CdS in R3m was studied in hybrid DFT (HSE06), where its a equals 4.168 angstrom, its cell parameter along the c axis equals 50.84 angstrom, its ρ equals 4.704 g/cc, its average distance from each atom to its closest neighbor equals 2.548 angstrom and its minimum nearest-neighbour distance equals 2.547 angstrom. Experimentally, CdS (P63mc) has a density of 4.82 g/cm³ (300 K).